Calculated properties

Task: estimate the PBEsol result for a (110)-oriented Pt$_5$Ag$_4$ surface in I4/mmm, No. 139 (12.0 Å slab).
Answer: work function 5.08 eV

Task: estimate the r2SCAN+SOC result for In$_\text{Ga}$ in Hf$_2$GaC in P6$_3$/mmc, No. 194 (sublattice concentration 1/8).
Answer: density of electronic states g(E) within roughly 0.4 eV on either side of the Fermi level 0.282 states/eV per atom